Calculated properties

r²SCAN gives HfTaRe(010) (Imma, orthorhombic) a surface formation energy of 3.1 J m⁻².
r²SCAN predicts that monazite-type NdAsO₄ has a volume of 13 Å³/atom.